According to HSE06, Au$_2$Sb (Fm$\bar{3}$m, cubic) has a DOS within ~0.2 eV of E$_F$ of 0.286 states/eV per atom and a Fermi velocity averaged over the Fermi surface of 11.56 10⁵ m/s.
At the HISS level, D022 TaPt3 (I4/mmm) shows a DOS within ~0.2 eV of E$_F$ of 0.251 states/eV per atom and a Fermi velocity averaged over the Fermi surface of 7.782 10⁵ m/s.
At the HISS level, Pd$_2$Ga$_2$Ge (P$\bar{3}$m1, trigonal) shows a DOS within ~0.2 eV of E$_F$ of 0.194 states/eV per atom.
At the r2SCAN+rVV10 level, GaSb$_3$STe$_5$ (R3m, rhombohedral) (pressure: 1 GPa) shows a DOS within ~0.2 eV of E$_F$ of 0.117 states/eV per atom.
At the HISS level, ScNbMoGa (P4mm, tetragonal) shows a DOS within ~0.2 eV of E$_F$ of 0.467 states/eV per atom and a Fermi velocity averaged over the Fermi surface of 4.323 10⁵ m/s.
According to r²SCAN, TiPd$_2$In (P4/mmm, tetragonal) has a DOS within ~0.2 eV of E$_F$ of 0.519 states/eV per atom, a Fermi velocity averaged over the Fermi surface of 3.725 10⁵ m/s, a direction-averaged Drude plasma frequency of 3.978 eV, an unscreened plasma energy in the basal plane of 4.456 eV, a ħω_p,c of 2.785 eV and a direction-averaged ρλ of 16.93 10⁻¹⁶ Ω m².
At the r²SCAN level, RhAg$_2$ (I4/mmm, tetragonal) shows a DOS within ~0.2 eV of E$_F$ of 0.690 states/eV per atom, a Fermi velocity averaged over the Fermi surface of 4.937 10⁵ m/s, a DOS spin polarization near E$_F$ of -50.75 %, a maximum atom-resolved spin moment of 0.834 μB, a direction-averaged Drude plasma frequency of 6.444 eV and an unscreened plasma energy in the basal plane of 6.877 eV.
According to r²SCAN, Li$_5$Pt (P$\bar{6}$2m, hexagonal) has a DOS within ~0.2 eV of E$_F$ of 0.266 states/eV per atom.
According to HSE06, BaPtN (P4$_2$/mmc, tetragonal) has a DOS within ~0.2 eV of E$_F$ of 0.236 states/eV per atom.
According to PBEsol, Ta$_4$N$_3$ (I4/mmm, tetragonal) (+2.4% [001] uniaxial strain) has a DOS within ~0.2 eV of E$_F$ of 0.333 states/eV per atom, an elastic strain energy of 11.94 meV atom⁻¹ and a σ (uniaxial, tension positive) of 13.22 GPa.
According to PBEsol+D3(BJ), BaAuIn$_3$ (I4mm, tetragonal) (biaxially strained by -1% in the (110) plane) has a DOS within ~0.2 eV of E$_F$ of 0.409 states/eV per atom.
According to r²SCAN, TiTa$_4$ (R$\bar{3}$m, rhombohedral) (biaxially strained by -2.4% in the (0001) plane) has a DOS within ~0.2 eV of E$_F$ of 1.485 states/eV per atom, an elastic strain energy of 19.17 meV atom⁻¹ and an average in-plane stress (tensile positive) of -7.248 GPa.
According to PBEsol, NbZn$_2$Ga (P4/mmm, tetragonal) (uniaxial ε_[100] = -2.25%, ε$_⊥$ = 0) has a DOS within ~0.2 eV of E$_F$ of 0.210 states/eV per atom, a Fermi velocity averaged over the Fermi surface of 7.556 10⁵ m/s, an elastic strain energy of 6.102 meV atom⁻¹ and a σ (uniaxial, tension positive) of -5.999 GPa.
At the rVV10 level, niobium tetrafluoride (NbF$_4$) (I4/mmm, tetragonal) (-1% [100] uniaxial strain) shows a DOS within ~0.2 eV of E$_F$ of 0.668 states/eV per atom, an elastic strain energy of 1.262 meV atom⁻¹ and a σ (uniaxial, tension positive) of -2.956 GPa.
At the rev-vdW-DF2 level, V5Ni (Cmmm) (at 4.5 GPa) shows a DOS within ~0.2 eV of E$_F$ of 1.217 states/eV per atom.
At the r²SCAN level, Ba2Cu2In (Immm) shows a DOS within ~0.2 eV of E$_F$ of 0.670 states/eV per atom, a shear modulus (VRH average) of 13.54 GPa, a polycrystalline Young's modulus (Hill) of 35.82 GPa, a Poisson's ratio (Voigt–Reuss–Hill average) of 0.323, a longitudinal acoustic velocity (polycrystalline average) of 2.916 km/s and a transverse wave speed c$_T$ in a polycrystalline solid of 1.492 km/s.
At the r2SCAN+SOC level, CaLaRu$_2$Sn$_2$ (P4mm, tetragonal) ((001) biaxial strain, ε$_∥$ = +4.5%, ε$_⊥$ = 0) shows a DOS within ~0.2 eV of E$_F$ of 0.559 states/eV per atom, an elastic strain energy of 57.97 meV atom⁻¹ and an average in-plane stress (tensile positive) of 7.690 GPa.
According to HSE06, full-Heusler VRu$_2$Si (pressure: 10 GPa) (remark: not the ground state) has a DOS within ~0.2 eV of E$_F$ of 0.403 states/eV per atom, a DOS spin polarization near E$_F$ of 99.75 % and a maximum atom-resolved spin moment of 1.104 μB.
According to revTPSS, MnRh2Al3 (P4/mmm) (+0.75% biaxial strain in the (001) plane) has a DOS within ~0.2 eV of E$_F$ of 0.331 states/eV per atom, a DOS spin polarization near E$_F$ of 10.44 % and a maximum atom-resolved spin moment of 2.448 μB.
At the r²SCAN level, Sr2CuZn (R3m) (+3.6% uniaxial strain along [11-20]) shows a DOS within ~0.2 eV of E$_F$ of 0.680 states/eV per atom, a Fermi velocity averaged over the Fermi surface of 5.052 10⁵ m/s, an elastic strain energy of 3.205 meV atom⁻¹ and a σ (uniaxial, tension positive) of 0.926 GPa.
At the vdW-DF2 level, SrPdAuSi$_2$ (I$\bar{4}$m2, tetragonal) shows a DOS within ~0.2 eV of E$_F$ of 0.469 states/eV per atom, a shear modulus (VRH average) of 26.75 GPa, a polycrystalline Young's modulus (Hill) of 71.04 GPa, a C$_{11}$ of 105.2 GPa, a C$_{12}$ of 34.43 GPa and a C$_{13}$ of 57.95 GPa.
At the WC level, Bi$_2$AsN (P4/mmm, tetragonal) shows a DOS within ~0.2 eV of E$_F$ of 0.229 states/eV per atom.
According to PBEsol, InGeGaTe$_3$ (I4mm, tetragonal) ((100) biaxial strain, ε$_∥$ = +2%, ε$_⊥$ = 0) (remark: doubtful: the average over energy may be far from the value at the Fermi level itself, and can even change the other way) has a DOS within ~0.2 eV of E$_F$ of 0.374 states/eV per atom.
According to PBEsol, rock-salt indium monotelluride (uniaxial ε_[111] = -3%, ε$_⊥$ = 0) has a DOS within ~0.2 eV of E$_F$ of 0.442 states/eV per atom, a Fermi velocity averaged over the Fermi surface of 10.44 10⁵ m/s, an elastic strain energy of 5.589 meV atom⁻¹ and a σ (uniaxial, tension positive) of -2.073 GPa.